Computed values

pyrite PtN₂, Pt-site W, 1 in every 8 substituted
functional: HSE06
theoretical energy gap between occupied and unoccupied states: 0.000 eV
cell spin magnetic moment: 2 μ_B
max. atomic spin moment m_s: 1.623 μ_B

lanthanum zinc silicide LaZnSi (I4̄m2), (100) slab, 6.3 Å thick
functional: PBEsol
D(E) averaged from about 0.2 eV below to about 0.2 eV above E_F: 0.866 states/eV per atom

K₂Mg₃SiP₄ (C2), Mg-site Sb (site 1 of 3), 1 in every 9 substituted
functional: r2SCAN+SOC
substitution energy: 4.0 eV

ordered Mg₀.₇₅Zn₀.₂₅Pt (I4/mmm), neutral Mg antisite on the Zn site, 32-site supercell, all Δμ = 0 relative to the elemental phases
functional: r²SCAN
E_form: -0.5 eV

intermetallic Zr₂TaNb₂Fe (C2/m)
functional: HSE06
remark: doubtful: it includes the strain energy of another functional's geometry
ΔH_f: 0.1 eV per atom

niobium tungsten telluride NbWTe₄ (Cm), ultrathin sheet, thickness of 2 layers
functional: rev-vdW-DF2
D(E) averaged from about 0.2 eV below to about 0.2 eV above E_F: 0.591 states/eV per atom

Bi2S2Se (R-3m), sheet, 1 layer
functional: TASK
theoretical lowest direct bandgap: 2.447 eV

MoSeTe (P6₃mc), Te-site Sb, 25% Sb substitution
functional: r²SCAN
theoretical energy gap between occupied and unoccupied states: 0.000 eV

intermetallic Mg₅Bi (R32), (101̄0) slab, 6.4 Å thick
functional: HSE06
theoretical energy gap: 0.0 eV

intermetallic PdAu₁₂In₆ (R3̄)
functional: r²SCAN
a-axis lattice constant: 10.25 angstrom
cell length c: 12.10 angstrom
mass density: 14.30 g cm⁻³
mean nearest-neighbour (NN) spacing: 2.780 angstrom
shortest interatomic distance: 2.752 angstrom

BeGeN₂ (Pna2₁), (010) slab, 5.9 Å thick
functional: PBEsol
VBM depth below vacuum: 6.1 eV

titanium niobium molybdenum nitride TiNbMo₂N₄ (P6̄m2), (112̄0) slab, 5.7 Å thick
functional: MACE-MPA-0 (machine-learned potential)
surface energy σ: 1.9 J m-2

orthorhombic CuGeO₃ (Pmma), Cu-site Zn, 1 in every 6 substituted
functional: rVV10
remark: not the ground state
cell spin magnetic moment: 5 μ_B
max. atomic spin moment m_s: 0.642 μ_B

intermetallic CaPdAgZn (R3m), (112̄0) slab, 8.8 Å thick
functional: r2SCAN+SOC
E_vac − E_F: 3.8 eV

AuSbO₂ (R3̄m)
functional: PBEsol
theoretical energy gap: 0.0 eV

Ti₂AlN MAX phase, Al-site Mg, 1 in every 8 substituted
functional: r²SCAN
D(E) averaged from about 0.4 eV below to about 0.4 eV above E_F: 0.442 states/eV per atom